First-principles data

h-boron nitride [P6_3/mmc, #194], pair made of a nitrogen antisite on the boron site and hydrogen in an interstitial position, at the measured lattice, charge 0, spin 1/2, about Cs symmetry, nucleus: B with 3 N at 1.44 to 1.45 Å, 3.06 Å from the atom with the most spin, mean of 2 alike
functional: HSE06
remark: in a test radical the isotropic part was over 25% off the all-electron value
principal ¹¹B hyperfine value (smallest in size): -0.74 MHz
principal ¹¹B hyperfine value (middle in size): -0.89 MHz
principal ¹¹B hyperfine value (largest in size): 1.35 MHz
core-polarization part of the isotropic ¹¹B hyperfine coupling: 0.02 MHz

monoclinic hafnium oxide [P2_1/c, #14], pair made of scandium substituting for hafnium and tungsten substituting for hafnium, charge +2, spin 1/2, about C1 symmetry, nucleus: O with 2 Hf at 2.14 to 2.25 Å and 1 Sc at 2.18 Å, with the most spin
functional: PBEsol on HSE06 geometries
isotropic ¹⁷O hyperfine coupling a: -17.9 MHz
axial ¹⁷O hyperfine coupling b (A∥ = a + 2b): -72.0 MHz
quadrupole coupling eQVzz/h of ¹⁷O: -7.71 MHz
net spin on the atom (in its Voronoi cell): 0.499 electrons

amorphous mixed oxide of indium, gallium and zinc in the atomic proportions 2:1:3, O atom (bonded to 2 In and 2 Zn; 3.58 Å from the defect) at an O vacancy (charge 0; the missing O was bonded to 1 In and 3 Zn; nearest metals In at 1.4 Å, Zn at 1.9 Å, Zn at 2.0 Å, Zn at 2.2 Å and Zn at 3.2 Å)
functional: r2SCAN
remark: not checked against measurements; a learned potential made the glass; with the core hole its sign may differ
initial-state O 1s binding-energy shift (relative to its element's mean in the defect-free film): 0.24 eV
initial-state O 1s binding-energy shift (relative to the same atom without the defect): 0.09 eV

amorphous-phase InGaZnO4, reaction Zn-O + NH3 → Zn-NH2 + H-O of one molecule with one Zn-O bond, at the bond with the lowest transition state found
functional: rev-vdW-DF2 on r2SCAN+rVV10 geometries
remark: barely checked against measurements; a learned potential made the glass; probably about 0.2 eV too low, to judge by coupled cluster on molecules; the search is unsure in glasses with a metal; the molecule may have easier ways to react; the attacked bond doesn't fully break; a higher saddle may lie on the way; includes the molecule's move from another atom, where it may react more easily
activation barrier (from the molecule's lowest state beside the bond): 0.77 eV

the reaction Al(CH3)2F* → Al(CH3)F* + CH3* on Al/Co-terminated CoAl(110)
functional: rev-vdW-DF2
Al-C distance in the transition state (breaking bond): 2.49 Å
magnitude of the transition state's imaginary frequency (rigid slab): 174 cm-1
net Bader charge on the adsorbate in the transition state: -0.26 e
zero-point correction to the forward barrier: -0.02 eV

β-Si3N4(10-10) (NH2: 4.5 nm⁻², NH: 4.5 nm⁻²), etch step (*N)Si(OH)3 + H2O(g) → *NH + Si(OH)4(g) (H2O breaking the last Si-N back bond, with a neighbouring group of the surface as the proton's relay; once the site has reacted with 2 H2O; the site also has a dative bond to *NH2), 1.32 nm² cell
functional: r2SCAN+rVV10
remark: other bonds change too
length of the new N-H bond in the product (shorter of two): 1.01 Å
length of the new N-H bond in the product (longer of two): 1.01 Å

regular Si–N bond near the Si3N4/Al0.25Ga0.75N interface on the polar faces, 1.1 Å into the amorphous Si3N4 from interface 2, the N face, (000-1), of Al0.25Ga0.75N against Si3N4, total charge 0, reaction: among the atoms of Si-N + a free H atom, a step that forms N-H
functional: LC-ωPBE
remark: one path at one site in one model; a more direct path may be much lower; an end point may not be fully relaxed; more than one step, with one saddle converged; not checked against measurements
energy of the transition state relative to the neutral site alone and a free H atom: -0.10 eV

amorphous In-Ga-O with In:Ga = 2:1, O atom (bonded to 2 In and 2 Ga; 3.85 Å from the defect) at interstitial H (charge -1; as H on metal; nearest metals In at 1.8 Å, In at 2.0 Å, In at 3.0 Å, In at 3.4 Å and Ga at 3.5 Å)
functional: LAK on r2SCAN geometries
remark: such values missed their lab check; a learned potential made the glass; usually not the lowest form at this charge; includes a lasting rearrangement of the glass
quadrupole coupling C_Q of ¹⁷O: -2.01 MHz

(0001) face of 4H-SiC with each surface silicon capped by a single OH group, gain peak (mostly the O-H stretch of hydrogen-bonded OH bonded to Si; the higher in wavenumber of 2 such) in the infrared difference spectrum (after less before, reacting groups only, field normal to the surface, 20 cm-1 line width) of the step O-H* + Hf(NMe2)4 → O-Hf(NMe2)3* + HNMe2, 1.0 nm² cell
functional: r2SCAN+rVV10
remark: an idealized termination; the product may have lower forms
harmonic wavenumber: 3477 cm-1

α-Al2O3 [R-3c], Ag on Al's site, charge 0, spin 1, about C3 symmetry, nucleus: O with 4 Al at 1.84 to 2.00 Å, 4.2 Å from the atom with the most spin, mean of 3 alike
functional: r2SCAN on HSE06 geometries
remark: in a test radical the isotropic part was over 25% off the all-electron value
isotropic ¹⁷O hyperfine coupling a: -3.23 MHz
axial ¹⁷O hyperfine coupling b (A∥ = a + 2b): -1.33 MHz

amorphous In-Ga-Zn oxide (In:Ga:Zn = 10:1:1), O atom (bonded to 1 In, 1 Ga and 1 Zn; to 2 In, 1 Ga and 1 Zn without the defect; 3.60 Å from the defect) at an O vacancy holding one H (charge +1; as H on metal; the missing O was bonded to 2 In and 1 Ga; nearest metals Ga at 2.0 Å, In at 2.3 Å, In at 2.7 Å, Zn at 3.7 Å and Ga at 3.8 Å)
functional: r2SCAN
remark: such values missed their lab check; a learned potential made the glass
quadrupole coupling C_Q of ¹⁷O: 4.86 MHz
field-gradient asymmetry η: 0.39

Si(100)-(2×1), with one OH and one H on each dimer, and every OH on the same side of the row, N atom (in C12H31MoN4; bonded to H, 2 C and Mo; donating an H bond to O) of reacted Mo(NtBu)2(NMe2)2 (turned into C12H31MoN4 (with H from the slab, on O)), coverage 0.42 per nm²
functional: r2SCAN ΔSCF on r2SCAN+rVV10 geometries
remark: not checked against measurements; the surface is metastable, as it has a lower form; other products may be lower
core-level N 1s binding-energy shift (relative to N bonded to 2 C and Mo in gaseous Mo(NtBu)2(NMe2)2): 1.33 eV
initial-state part of the N 1s shift (relative to N bonded to 2 C and Mo in gaseous Mo(NtBu)2(NMe2)2): 1.73 eV
final-state (screening) part of the N 1s shift (relative to N bonded to 2 C and Mo in gaseous Mo(NtBu)2(NMe2)2): -0.40 eV

gaseous Ir(iPr-amd)(CO), name: carbonyl(N,N'-diisopropylacetamidinato)iridium
functional: G0W0@ωB97X-D3(BJ)//ωB97X-D3(BJ)
remark: not checked against measurements
binding energy of occupied level 19 (counted from the highest, with levels of like energy grouped): 16.5 eV
binding energy of occupied level 20 (counted from the highest, with levels of like energy grouped): 17.0 eV
binding energy of occupied level 21 (counted from the highest, with levels of like energy grouped): 17.6 eV
binding energy of occupied level 22 (counted from the highest, with levels of like energy grouped): 18.2 eV
binding energy of occupied level 23 (counted from the highest, with levels of like energy grouped): 19.0 eV
binding energy of occupied level 24 (counted from the highest, with levels of like energy grouped): 20.4 eV

amorphous Ga-Zn-O with Ga:Zn = 5:1, O atom (bonded to 3 Ga; 3.07 Å from the defect) at an O vacancy holding one H (charge +1; as H on metal; the missing O was bonded to 3 Ga; nearest metals Ga at 1.9 Å, Ga at 2.0 Å, Ga at 2.1 Å, Ga at 3.0 Å and Ga at 3.5 Å)
functional: HSE06 on r2SCAN geometries
remark: such values missed their lab check; a learned potential made the glass
quadrupole coupling C_Q of ¹⁷O: 2.38 MHz

a single Zr adatom on bare β-Mo2N(001)
functional: r2SCAN+rVV10
remark: this method missed its lab check on barriers; the slab's magnetism may be an artefact
hopping diffusion barrier in the easiest direction: 0.786 eV

gas-phase ligand-exchange reaction TaHBr4 + BH3 → TaH2Br3 + BH2Br
functional: PW6B95-D3(BJ)//ωB97X-D3(BJ)
remark: not checked against measurements
reaction enthalpy at 298 K: 55.1 kJ/mol

dimerized Si0.5Ge0.5(100)-(2×1) with all dimer atoms singly capped by hydrogen, etch step (*GeH)(*Si)2SiH + H(g) → (*GeH)(*Si)SiH2 + *Si• (H• breaking the Si-Si back bond), at a site with one Si that starts bonded to H at 1.49, Si at 2.35, Si at 2.36 and Ge at 2.46 Å, whose 2.36 Å bond breaks, 1.22 nm² cell
functional: r2SCAN+rVV10
remark: not checked against measurements; one random arrangement of the alloy
reaction energy (from the separated reactants to the product): -1.02 eV

zircon-type hafnium silicate, copper substituting for hafnium, charge 0, spin 3/2, about Cs symmetry, nucleus: Hf with 8 O at 2.08 to 2.27 Å, 3.85 Å from the atom with the most spin
functional: r2SCAN on HSE06 geometries
remark: a lower, rearranged state exists; the ground state is unsure
net spin on the atom (in its Voronoi cell): -0.009 electrons

ordered In0.5Al0.5P [P-4m2, #115], chromium substituting for indium
functional: r2SCAN with HSE06 band edges
remark: this method missed its lab check on levels
zero phonon line (hole capture at charge -1): 1.26 eV
relaxation energy (hole capture at charge -1): 0.15 eV
mean phonon energy (hole capture at charge -1): 37 meV
lower bound on the Huang Rhys factor (hole capture at charge -1): 4.0
classical barrier to nonradiative capture (hole capture at charge -1): 2.14 eV
emission width at 300 K (hole capture at charge -1): 0.22 eV

disilicon dinitride oxide (Si2N2O) [Cmc2_1, #36], pair made of boron substituting for silicon and an oxygen antisite on the nitrogen site, charge +1, spin 1/2, about C1 symmetry, nucleus: O with 1 B at 1.35 Å and 1 Si at 1.66 Å, 2.47 Å from the atom with the most spin
functional: HSE06
principal ¹⁷O hyperfine value (smallest in size): -2.06 MHz
principal ¹⁷O hyperfine value (middle in size): -2.23 MHz
principal ¹⁷O hyperfine value (largest in size): -20.7 MHz
core-polarization part of the isotropic ¹⁷O hyperfine coupling: 4.87 MHz

aqueous cleavage of the Ti-N bond of Ti(NH2)3-NHTi(NH2)3 (a cluster model of a nitrogen-rich nitride of Ti) by HO2⁻ (keeping its O-O bond), 3 further explicit waters, etchant at 1 mol/L, an alternative to the lowest path found, a path on which the metal first binds the new group
functional: LC-ωPBE-D3(BJ)/SMD//B3LYP-D4
remark: this method missed its lab check; the metal has fewer neighbors than in many solids, so may react far more easily than its film; the metal may hold too few waters; ωB97M-V's barriers on metals are below measured ones; forms with a further bridge, which can be much lower, were left out
Gibbs energy barrier at 25 °C (largest rise from the reactants or any minimum reached first): 45.8 kJ/mol

GaAlAs2 (P-4m2) with Si on 12.5% of the Ga sites (1.4×10²¹ cm⁻³), ordered alloy, periodic array of neutral dopants, at the undoped r2SCAN lattice, no spin-orbit coupling
functional: LAK on r2SCAN geometries
remark: the same calculation in HSE06 missed its lab check
calculated change in the band gap (undoped host with as many electrons in jellium): -0.005 eV

gaseous W(CO)4(PF3), name: tetracarbonyl(trifluorophosphine)tungsten
functional: binary-encounter-Bethe (BEB) theory on G0W0 levels//ωB97X-D3(BJ)
remark: not checked against measurements
total electron-impact ionization cross section at 10 eV: 0.840 Å²
total electron-impact ionization cross section at 12 eV: 1.84 Å²
total electron-impact ionization cross section at 15 eV: 3.24 Å²
total electron-impact ionization cross section at 20 eV: 7.21 Å²
total electron-impact ionization cross section at 30 eV: 14.4 Å²
total electron-impact ionization cross section at 50 eV: 21.1 Å²

zirconium carbide (ZrC) [Fm-3m, #225], cobalt in an interstitial position
functional: optB86b-vdW on r2SCAN geometries
remark: not checked against measurements
solution energy (against bulk Co): 5.14 eV

gaseous Ga(NHMe)3, name: tris(methylamido)gallium
functional: binary-encounter-Bethe (BEB) theory on G0W0 levels//ωB97X-D3(BJ)
remark: not checked against measurements
total electron-impact ionization cross section at 70 eV: 20.4 Å²
total electron-impact ionization cross section at 100 eV: 20.0 Å²
total electron-impact ionization cross section at 200 eV: 16.2 Å²
total electron-impact ionization cross section at 500 eV: 9.80 Å²
total electron-impact ionization cross section at 1000 eV: 6.06 Å²

2H-molybdenum disulfide [P6_3/mmc, #194], rhenium substituting for molybdenum, net spin 0 μB at charge +1 and 1 μB at charge 0
functional: HISS + one-dimensional multiphonon theory with HSE06 coupling
remark: the carrier changes its orbital on the way; other routes probably dominate; such values missed their lab check badly, and real capture can be far faster
direct multiphonon capture cross-section at 300 K (hole capture at charge 0): 1.4e-20 cm²

the aqueous cleavage of the Si-H bond of Si(SiH3)3-H (a cluster model of silicon) by HF, no further explicit waters, etchant at 1 mol/L, direct path with no adduct
functional: B3LYP-D4/C-PCM
remark: this method missed its lab check
Gibbs energy rise at 25 °C (between the two points that set ωB97M-V's barrier): 175.1 kJ/mol

amorphous Ga-Zn-O with Ga:Zn = 1:2, Zn atom (bonded to 4 O; 3.67 Å from the defect) at an O vacancy with one H 3.9 Å away (charge -1; as H on metal; the missing O was bonded to 4 Zn; the metals nearest to the vacant site are Zn at 1.6 Å, Zn at 1.8 Å, Zn at 1.9 Å, Zn at 2.1 Å and Zn at 2.9 Å)
functional: r2SCAN
remark: not checked against measurements; a learned potential made the glass; it may ionize in a larger cell; metals trap two of the electrons, and in HSE06 such forms are almost never as stable as charge +1; without the cell's charged background, about 0.2 eV higher per unit of positive charge; with the core hole its sign may differ
initial-state Zn 1s binding-energy shift (relative to its element's mean in the defect-free film): -0.11 eV
initial-state Zn 1s binding-energy shift (relative to the same atom without the defect): -0.28 eV

interstitial Zn in amorphous Zr41Si11N48, relaxed from the largest voids, mean over sites
functional: r2SCAN
remark: a learned potential made the glass
Bader charge of Zn (at rest): 0.31 e
Bader volume of Zn (at rest): 15.1 Å³
magnetic moment of Zn (at rest): 0 μB
distance from Zn to its nearest atom (at rest): 1.99 Å

hydroxylated cubic bixbyite In2O3(111) (3.4 bridging OH/nm²), C atom (in C2H6InO3; bonded to 2 H, O and In) of the adsorbed product of the step O-InMe2* + O3 → O-InMe(CH2-OOOH)* (earlier: InMe3 binds at O-H and loses Me as CH4), coverage 0.56 per nm²
functional: r2SCAN+rVV10
remark: the product may have lower forms
bond length C-H: 1.09 Å
bond length C-O: 1.43 Å
bond length C-In: 2.20 Å
height above the adsorbate-free surface's top heavy atom: 2.0 Å

V-doped 2H-WSe2 (P63/mmc, 12.5% of W sites substituted, 2.0×10²¹ cm⁻³), bulk layered crystal, periodic array of neutral dopants, at the undoped r2SCAN+rVV10 lattice, no spin-orbit coupling
functional: r2SCAN on r2SCAN+rVV10 geometries
remark: not checked against measurements
energy of the conduction valley at 0.25 of the way from K to H relative to the band edge (undoped host): 0.255 eV
change on doping in the energy of the conduction valley at 0.25 of the way from K to H relative to the band edge: -0.081 eV
depth of the valence valley at K below the valence band edge (undoped host): 0.225 eV
change on doping in the depth of the valence valley at K below the valence band edge: 0.074 eV

hexagonal germanium dioxide, pair made of fluorine substituting for oxygen and an oxygen monovacancy, charge 0, spin 1/2, about C1 symmetry, nucleus: O with 2 Ge at 1.76 to 1.77 Å, 4.38 Å from the atom with the most spin
functional: HSE06
remark: this charge is never the stable one
isotropic ¹⁷O hyperfine coupling a: -70.2 MHz
axial ¹⁷O hyperfine coupling b (A∥ = a + 2b): -4.48 MHz
quadrupole coupling eQVzz/h of ¹⁷O: -7.05 MHz
field-gradient asymmetry η: 0.78
net spin on the atom (in its Voronoi cell): 0.047 electrons
net s spin on the atom (in its PAW sphere): 0.008 electrons